Ir-Sn compound IrSn₂ (Fm3̄m), Nb replacing Sn (Nb(Sn)), 1 of 16 replaced by AM05 -> density of states within about 0.4 eV of the Fermi level 0.412 states/eV per atom
ordered In₀.₆₂₅Ga₀.₃₇₅As (R3), Si replacing Ga (Si(Ga)), 1 of 6 replaced by HSE06 -> calculated gap between filled and empty levels 0.000 eV